First-principles data

formula	symmetry	functional	bare intraband plasma frequency ħω_p [eV]	minimum principal-axis bare plasma energy ħω_p,min [eV]	lowest plasmon energy ħω_pl [eV]	absorptance averaged over the solar spectrum in the opaque limit [%]	visible light transmittance of a 10 nm film [%]	width of the energy range where the principal components of Re ε differ in sign [eV]
LaNiCuSn2	P4/nmm	r2SCAN	4.75	3.96	13.68	46	33	0.00